Simulation summary

Compound, Space group, Functional, ΔEf [eV/atom]
Dy2OS2, P2_1/c, r2SCAN, -2.98